BeZnS₂ (P3m1) (ε_[11̄00] = -1%, uniaxial) was studied in MACE-MPA-0 (machine-learned potential), where its atomic volume equals 17.3 Å³/atom. Within DFT (PBEsol), VInPF₆ (P3) (remark: doubtful: two programs disagree under PBEsol) is found to have an atomic volume of 20.7 Å³/atom.